Calculated properties

Crystal	Symmetry	Theory	Enthalpy of formation [eV/atom]
SrHgAsI	R-3m	HSE06+D3(BJ)	-1.16